delafossite CoPdO$_{2}$ (R$\bar{3}$m) / rVV10 / isotropic shear modulus 83.4 GPa / isotropic Young's modulus 219 GPa / isotropic Poisson's ratio 0.316 / elastic constant C11 300 GPa / elastic constant C12 116 GPa / elastic constant C13 126 GPa